Simulation summary

We ran rev-vdW-DF2 on Al(N(CH3)2)3(ad) + IrCl(CO)3(ad) → Al(N(CH3)2)3Cl(ad) + Ir(CO)3(ad) on IrAl(110) (Al/Ir-terminated) (remark: a much lower path may exist) and found that its Ir-Cl distance in the transition state (breaking bond) is 2.99 Å, its Al-Cl distance in the transition state (forming bond) is 2.47 Å, its magnitude of the transition state's imaginary frequency (rigid slab) is 39 cm-1, its net Bader charge on the adsorbate in the transition state is -1.83 e and its zero-point correction to the forward barrier is 0.03 eV.
When the reaction IrCl3* + Zn* → IrCl2* + ZnCl* on Ir(111) is calculated with rev-vdW-DF2 (remark: the saddle is only one stage's, and another may be higher; DFT didn't follow the whole path), the Ir-Cl distance in the transition state (breaking bond) is 2.31 Å, the Cl-Zn distance in the transition state (forming bond) is 3.57 Å, the magnitude of the transition state's imaginary frequency (rigid slab) is 58 cm-1, the net Bader charge on the adsorbate in the transition state is -0.05 e and the zero-point correction to the forward barrier is -0.01 eV.